Compound; Symmetry; Functional; Theoretical least direct gap [eV]; Theoretical band gap with spin-orbit coupling [eV]; Theoretical least direct gap with spin-orbit coupling [eV]
Na3OI; Pm-3m; HSE06; 3.48; 3.43; 3.43
ThAu2P2; P-3m1, no. 164; HSE06; 1.06; 0.42; 0.94